DFT results

| crystal | case | theory | remark | result |
|---|---|---|---|---|
| layer-ordered wurtzite AlN with La on 16.7% of cation sites, filling one basal plane after the next adjacent one | no applied stress or strain, Al$_{40}$La$_{8}$N$_{48}$ cell, mono-domain | GGA-PBEsol | the same calculation in r2SCAN+rVV10 missed its lab check; uncertain, as one strain is very soft | d33 piezoelectric coefficient 8.5 pm/V; d31 piezoelectric coefficient -3.6 pm/V; d15 piezoelectric coefficient -36.8 pm/V |
| Pca2₁ ZrO$_{2}$ with Ca on 6.25% and W on 6.25% of the cation sites | zero stress, single Zr$_{28}$Ca$_{2}$W$_{2}$O$_{64}$ SQS, single domain, axis 1 ∥ long axis, axis 3 ∥ P (fluorite reference) | r2SCAN+rVV10 | not checked against measurements | d33 piezoelectric coefficient -3.1 pm/V; d31 piezoelectric coefficient -4.2 pm/V; d32 piezoelectric coefficient -2.9 pm/V; d15 piezoelectric coefficient -3.4 pm/V; d24 piezoelectric coefficient 9.4 pm/V; effective thin-film piezoelectric constant d33,f, clamped in plane, along c -5.23 pm/V |
| Pca2₁ ZrO$_{2}$ with Sr on 6.25% and Mo on 6.25% of the cation sites | zero stress, single Zr$_{28}$Sr$_{2}$Mo$_{2}$O$_{64}$ SQS, single domain, axis 1 ∥ long axis, axis 3 ∥ P (fluorite reference) | r2SCAN+rVV10 | not checked against measurements; uncertain, as one strain is very soft; functionals disagree widely | d33 piezoelectric coefficient -5.5 pm/V |
| polar orthorhombic (Pca21) HfO2 with Ce on 12.5% of the cation sites, with the dopants filling adjacent cation planes in turn, normal to the polar phase's a axis | stress-free, Hf28Ce4O64 cell, single domain, axis 1 the long one and 3 along the polarization as counted from fluorite | GGA-PBEsol | not checked against measurements | d33 piezoelectric coefficient -3.3 pm/V; d31 piezoelectric coefficient -2.2 pm/V; d32 piezoelectric coefficient -2.3 pm/V; d15 piezoelectric coefficient -2.2 pm/V; d24 piezoelectric coefficient 7.9 pm/V; effective thin-film piezoelectric constant d33,f, clamped in plane, along c -4.79 pm/V |
| polar orthorhombic (Pca21) ZrO2 with Al on 12.5% of the cation sites and Nb on 12.5% of the cation sites | stress-free, one quasi-random Zr24Al4Nb4O64 cell, single domain, axis 1 the long one and 3 along the polarization as counted from fluorite | r²SCAN | not checked against measurements; uncertain, as one strain is very soft | d33 piezoelectric coefficient -3.7 pm/V; d31 piezoelectric coefficient -20.1 pm/V; d32 piezoelectric coefficient -2.2 pm/V; d15 piezoelectric coefficient -21.6 pm/V; d24 piezoelectric coefficient 8.0 pm/V |
| wurtzite AlN with Be on 12.5% of the cation sites and Si on 12.5% of the cation sites | stress-free, one quasi-random Al36Be6Si6N48 cell, single domain | GGA-PBEsol | the same calculation in r2SCAN+rVV10 missed its lab check | d33 piezoelectric coefficient 5.3 pm/V; d31 piezoelectric coefficient -2.2 pm/V; d15 piezoelectric coefficient -2.6 pm/V; effective thin-film piezoelectric constant d33,f, clamped in plane, along c 4.00 pm/V |
| polar Pca2₁ phase of Hf$_{0.5}$Zr$_{0.5}$O$_{2}$ with 3.12 cat.% Si | zero stress, single Zr$_{16}$Hf$_{15}$SiO$_{64}$ SQS, single domain, axis 1 ∥ long axis, axis 3 ∥ P (fluorite reference) | r2SCAN+rVV10 | not checked against measurements | d33 piezoelectric coefficient -1.8 pm/V; d31 piezoelectric coefficient -2.4 pm/V; d32 piezoelectric coefficient -2.5 pm/V; d15 piezoelectric coefficient -1.9 pm/V; d24 piezoelectric coefficient 8.1 pm/V; effective thin-film piezoelectric constant d33,f, clamped in plane, along c -3.48 pm/V |
| wurtzite-type AlN with indium substituted on 4.17% of the cation sites | unstressed single-domain crystal, disorder represented by a single Al$_{46}$In$_{2}$N$_{48}$ quasirandom cell | HSE | the same calculation in r2SCAN+rVV10 missed its lab check | d33 piezoelectric coefficient 5.2 pm/V; d31 piezoelectric coefficient -2.2 pm/V; d15 piezoelectric coefficient -2.8 pm/V; effective thin-film piezoelectric constant d33,f, clamped in plane, along c 3.95 pm/V |
| polar orthorhombic (Pca21) HfO2 with Ba on 9.38% of the cation sites and compensating vacancies on 4.69% of the O sites | stress-free, one quasi-random Hf29Ba3O61 cell, single domain, axis 1 the long one and 3 along the polarization as counted from fluorite | HSE | not checked against measurements; a more distorted form of the stress-free polar phase is lower | d33 piezoelectric coefficient -4.4 pm/V; d31 piezoelectric coefficient -7.4 pm/V; d32 piezoelectric coefficient -3.4 pm/V; d15 piezoelectric coefficient -7.4 pm/V; d24 piezoelectric coefficient 2.4 pm/V; effective thin-film piezoelectric constant d33,f, clamped in plane, along c -6.91 pm/V |
| w-AlN:(Si,C) with Si substituting 2.08% of cations and C substituting 2.08% of anions | unstressed single-domain crystal, disorder represented by a single Al$_{47}$SiCN$_{47}$ quasirandom cell | r2SCAN+rVV10 | this method missed its lab check | d33 piezoelectric coefficient 5.1 pm/V; d31 piezoelectric coefficient -2.1 pm/V; d15 piezoelectric coefficient -2.5 pm/V; effective thin-film piezoelectric constant d33,f, clamped in plane, along c 3.92 pm/V |
| In and Y co-doped wurtzite AlN (16.7% and 16.7% of cation sites, respectively) | unstressed single-domain crystal, disorder represented by a single Al$_{32}$In$_{8}$Y$_{8}$N$_{48}$ quasirandom cell | GGA-PBEsol | the same calculation in r2SCAN+rVV10 missed its lab check | d33 piezoelectric coefficient 10.6 pm/V; d31 piezoelectric coefficient -4.7 pm/V; d15 piezoelectric coefficient -5.7 pm/V; effective thin-film piezoelectric constant d33,f, clamped in plane, along c 6.59 pm/V |
| polar orthorhombic (Pca21) Hf0.5Zr0.5O2 with Ga on 6.25% of the cation sites and Ta on 6.25% of the cation sites | stress-free, one quasi-random Hf14Zr14Ga2Ta2O64 cell, single domain, axis 1 the long one and 3 along the polarization as counted from fluorite | HSE | not checked against measurements | d33 piezoelectric coefficient -1.9 pm/V; d31 piezoelectric coefficient -8.4 pm/V; d32 piezoelectric coefficient -1.7 pm/V; d15 piezoelectric coefficient -7.1 pm/V; d24 piezoelectric coefficient 8.1 pm/V; effective thin-film piezoelectric constant d33,f, clamped in plane, along c -4.13 pm/V |
| polar orthorhombic (Pca21) HfO2 with Al on 12.5% of the cation sites and compensating vacancies on 3.12% of the O sites | stress-free, one quasi-random Hf28Al4O62 cell, single domain, axis 1 the long one and 3 along the polarization as counted from fluorite | r²SCAN | not checked against measurements; a more distorted form of the stress-free polar phase is lower; uncertain, as one strain is very soft | d33 piezoelectric coefficient -6.8 pm/V; d31 piezoelectric coefficient -9.7 pm/V; d32 piezoelectric coefficient 1.3 pm/V; d15 piezoelectric coefficient -1.6 pm/V; d24 piezoelectric coefficient 3.1 pm/V |
| Sr and Ge co-doped wurtzite GaN (8.33% and 8.33% of cation sites, respectively) | unstressed single-domain crystal, disorder represented by a single Ga$_{40}$Sr$_{4}$Ge$_{4}$N$_{48}$ quasirandom cell | DFT-LDA | the same calculation in r2SCAN+rVV10 missed its lab check; the atoms moved further after the cell was relaxed, which leaves some stress | d33 piezoelectric coefficient 4.5 pm/V; d31 piezoelectric coefficient -1.9 pm/V; d15 piezoelectric coefficient -4.6 pm/V; effective thin-film piezoelectric constant d33,f, clamped in plane, along c 3.35 pm/V |
| wurtzite-type GaN substituted with zinc on 18.8% of the cation sites and compensating nitrogen vacancies on 6.25% of the nitrogen sites | unstressed single-domain crystal, disorder represented by a single Ga$_{39}$Zn$_{9}$N$_{45}$ quasirandom cell | GGA-PBEsol | the same calculation in r2SCAN+rVV10 missed its lab check; the gap is narrow, which makes responses unsure | d33 piezoelectric coefficient 3.8 pm/V; d31 piezoelectric coefficient -2.0 pm/V; d15 piezoelectric coefficient -4.0 pm/V; effective thin-film piezoelectric constant d33,f, clamped in plane, along c 2.68 pm/V |
| Mg and Ge co-doped wurtzite GaN (8.33% and 8.33% of cation sites, respectively) | unstressed single-domain crystal, disorder represented by a single Ga$_{40}$Mg$_{4}$Ge$_{4}$N$_{48}$ quasirandom cell | HSE | the same calculation in r2SCAN+rVV10 missed its lab check | d33 piezoelectric coefficient 2.9 pm/V; d31 piezoelectric coefficient -1.4 pm/V; d15 piezoelectric coefficient -3.1 pm/V; effective thin-film piezoelectric constant d33,f, clamped in plane, along c 2.12 pm/V |